First-principles data

Task: estimate the strained cells' stresses (r2SCAN+rVV10) result for Cu<sub>2</sub>CdSiTe<sub>2</sub>S<sub>2</sub> (Fmm2, No. 42).
Answer: longitudinal modulus, as AMSET was given it 99 GPa